Simulation summary

| Compound | Space group | Functional | Calculated Eg^dir [eV] |
|---|---|---|---|
| AcOBr | P4/nmm | HSE | 5.46 |
| cesium peroxydisulfate | C2/m | HSE | 6.39 |
| TiZrSr2O6 | P2_1/c | HSE | 4.28 |
| RbSiHF6 | P1 | HSE | 9.43 |